{"formula": "Sc3IrIn3Ge2", "sg": "#189", "xc": "r2SCAN meta-GGA", "scandium electric field gradient (Vzz) [×10²¹ V/m²]": -1.82, "electric field gradient asymmetry η at the scandium nucleus": 0.44, "unsigned quadrupole coupling constant (QCC) of Sc [MHz]": 9.66, "maximum scandium nuclear quadrupole resonance (NQR) frequency [MHz]": 2.03, "indium electric field gradient (Vzz) [×10²¹ V/m²]": -14.7, "electric field gradient asymmetry η at the indium nucleus": 0.47}
{"formula": "Ba2ZnB2S6", "sg": "#12", "xc": "r2SCAN meta-GGA", "mh* along b [m_e]": 0.41, "hole effective mass at 4 degrees from the crystallographic a direction [m_e]": 0.87, "m* of holes at 4° from the normal to (001) [m_e]": 19}
{"formula": "CuMg2Se3", "sg": "#193", "xc": "r2SCAN meta-GGA", "L*": 39, "a*": 8, "colour coordinate b*": -6, "CIELAB chroma C*": 10}
{"formula": "PdAg7", "sg": "Fm-3m", "xc": "r2SCAN meta-GGA", "mean atomic volume [Å3/atom]": 16.9}
{"formula": "YFeSi3", "sg": "#107", "xc": "r2SCAN meta-GGA", "wavelength of the dip in reflectivity [nm]": 390, "reflectivity at the dip wavelength [%]": 46}
{"formula": "Ca4RhAu", "sg": "#123", "xc": "r2SCAN meta-GGA", "abs. cross section per particle volume (small sphere in water, 400–700 nm) [μm²/μm³]": 31, "abs. cross section per particle volume (small sphere in water, 700–1350 nm) [μm²/μm³]": 4.9}
{"formula": "Ba6Te5S", "sg": "#12", "xc": "r2SCAN+rVV10", "energy separation ΔE to the next valence band [eV]": 0.00}
{"formula": "SrSeF", "sg": "Immm", "xc": "HSE06 hybrid DFT", "calculated bandgap energy [eV]": 0.52}
{"formula": "BaSrMgSn", "sg": "#216", "xc": "r2SCAN meta-GGA", "spectral reflectance R(λ) at 450 nm [%]": 66, "spectral reflectance R(λ) at 550 nm [%]": 57, "spectral reflectance R(λ) at 633 nm [%]": 52, "spectral reflectance R(λ) at 650 nm [%]": 52}
{"formula": "Sr2CaSnO", "sg": "#123", "xc": "r2SCAN+rVV10", "strontium electric field gradient (Vzz) [×10²¹ V/m²]": -5.91, "electric field gradient asymmetry η at the strontium nucleus": 0.00, "unsigned quadrupole coupling constant (QCC) of Sr [MHz]": 43.6, "maximum strontium nuclear quadrupole resonance (NQR) frequency [MHz]": 7.27, "calcium electric field gradient (Vzz) [×10²¹ V/m²]": -3.71, "electric field gradient asymmetry η at the calcium nucleus": 0.00}
{"formula": "RbNpSeS", "sg": "#160", "xc": "r2SCAN+rVV10 shifted to the HSE06 gap", "calculated blueshift of the absorption onset from the bandgap [eV]": 0.11, "photon energy at which the direct absorption coefficient reaches 10 μm⁻¹ [eV]": 1.90, "optical absorption coefficient for vertical transitions at a wavelength of 589 nm [per μm]": 19, "theoretical maximum power conversion efficiency of a 0.5 μm thick solar cell from direct absorption [%]": 27.7}
{"formula": "CsBa2Zn2F9", "sg": "#160", "xc": "r2SCAN meta-GGA", "E above hull [meV per atom]": 15, "cohesive energy Ec [eV/atom]": 4.46, "D_calc [g/cm³]": 5.55}
{"formula": "Fe3Br8", "sg": "#12", "xc": "r2SCAN+U+rVV10", "electron effective mass for density of states calculations [m_e]": 14, "NC (300 K) [cm^-3]": 1.4e+21, "splitting between the lowest CB and the next like-spin CB [eV]": 0.00, "mh* [m_e]": 2.1, "m*_DOS,h [m_e]": 2.7, "valence band effective density of states Nv at room temperature [cm^-3]": 1.1e+20}
{"formula": "ScZr2NiAu2Al3", "sg": "Amm2", "xc": "r2SCAN meta-GGA", "mean atomic volume [Å3/atom]": 17.6}
{"formula": "Cr2RuIr9", "sg": "#123", "xc": "r2SCAN meta-GGA", "ΔHf [eV/atom]": -0.17}
{"formula": "Y2GaAlGe", "sg": "#59", "xc": "r2SCAN meta-GGA", "mean atomic volume [Å3/atom]": 23.2}